DFT results

When Fm-3m Al(110) on P-4m2 AlInAs2(112) [zincblende (110)] is calculated with r2SCAN+rVV10 (remark: this method failed a lab check: work of separation), the W_sep is 0.946 J/m^2.

When yttrium dihydride (111) [Fm3̄m] covered by Y₃Ge₄(001) [Cmcm] is calculated with r2SCAN+rVV10, the W_sep is 1.55 J/m^2, the minimum interfacial distance is 2.18 Å and the work function difference (Y₃Ge₄ minus YH₂) is 1.35 eV.

When germanium telluride (100) [Fm3̄m] covered by titanium disulfide (0001) [P3̄m1] is calculated with r2SCAN+rVV10, the W_sep is 0.424 J/m^2, the minimum interfacial distance is 2.50 Å and the interface dipole Δ is 1.37 eV.

When Pm-3n W(110) on P-6m2 NbN(10-10) is calculated with r2SCAN+rVV10, the W_sep is 4.20 J/m^2, the minimum interfacial distance is 1.94 Å and the work function difference (W minus NbN) is -0.872 eV.

We ran r2SCAN+rVV10 on boron subarsenide (101̄1) [R3̄m] covered by YNiBi(110) [F4̄3m] and found that its W_sep is 2.24 J/m^2, its minimum interfacial distance is 2.04 Å and its interface dipole Δ is -1.38 eV.

When Fm-3m MgO(100) on R-3m Bi2GeTe4(0001) is calculated with r2SCAN+rVV10, the W_sep is 0.318 J/m^2, the minimum interfacial distance is 3.37 Å and the interface dipole Δ is -0.406 eV.

We ran r2SCAN+rVV10 on aluminum antimonide (110) [F4̄3m] covered by Ba₂Nb₅O₉(001) [P4/mmm] (remark: this method failed a lab check: work of separation) and found that its W_sep is 0.674 J/m^2.

When strontium oxide (100) [Fm3̄m] covered by sodium telluride (111) [Fm3̄m] is calculated with r2SCAN+rVV10, the W_sep is 0.378 J/m^2, the minimum interfacial distance is 2.35 Å and the interface dipole Δ is 0.00920 eV.

When Ag₃Sn(001) [Pmmn] covered by trinickel silicide (100) [Pm3̄m] is calculated with r2SCAN+rVV10, the W_sep is 3.22 J/m^2, the minimum interfacial distance is 2.45 Å and the work function difference (Ni₃Si minus Ag₃Sn) is 0.607 eV.

When tin selenide (100) [Pnma] covered by TaMoN(001) [P4/nmm] is calculated with r2SCAN+rVV10 (remark: this method failed a lab check: work of separation), the W_sep is 1.07 J/m^2.

We ran r2SCAN+rVV10 on BaMg₂Bi₂(0001) [P3̄m1] covered by tantalum diarsenide (101̄) [C2/m] (remark: this method failed a lab check: work of separation) and found that its W_sep is 0.700 J/m^2.

When osmium(101̄1) [P6₃/mmc] covered by V₆C₅(0001) [P3₁12] is calculated with r2SCAN+rVV10, the W_sep is 6.30 J/m^2, the minimum interfacial distance is 1.96 Å and the work function difference (V₆C₅ minus Os) is 0.0584 eV.